Calculated properties

According to DD-r2SCAN + one-dimensional multiphonon theory with HSE06 coupling, the Ti_i defect in m-hafnium(IV) oxide (total magnetic moment 0 μB for q = +2 and 1 μB for q = +1) (remark: the spin is unsure; a lower electronic state was found; from an extrapolated curve; other routes probably dominate; depends on where the coupling is taken; such values missed their lab check badly, and real capture can be far faster) has an electron capture cross-section σn at 300 K via direct multiphonon emission, defect charge q = +2 before capture of 1.1e-20 cm². At the HSE06 + one-dimensional multiphonon theory level, the Mo_Ga defect in hexagonal gallium mononitride (total magnetic moment 1 μB for q = +2 and 2 μB for q = +1) (remark: other routes probably dominate; such values missed their lab check badly, and real capture can be far faster) shows an electron capture cross-section σn at 300 K via direct multiphonon emission, defect charge q = +2 before capture of 1.3e-20 cm², an electron capture cross-section σn at 150 K via direct multiphonon emission, defect charge q = +2 before capture of 9.7e-21 cm², an electron capture cross-section σn at 450 K via direct multiphonon emission, defect charge q = +2 before capture of 3.5e-20 cm², an electron trapping coefficient at 300 K via direct multiphonon emission, trap charge state +2 prior to capture of 3.4e-13 cm³/s and a thermal activation energy of σn near 300 K, electron capture at q = +2 of 0.04 eV.